We ran DFT-PBEsol on Bi₂ZnHf₆ in P6̄2m, #189 and found that its volume is 21 Å³ per atom.
When Sc₂SnSe₂Te₂ in C2, #5 (Imm2 order) is calculated with DFT-r2SCAN, the volume is 28 Å³ per atom.
We ran DFT-HSE06 on Mn₂HfCa₃O₉ in P3̄m1, #164 and found that its volume is 11 Å³ per atom.
When Zr5In2Ge in I4/mmm is calculated with DFT-r2SCAN, the volume is 21 Å³ per atom.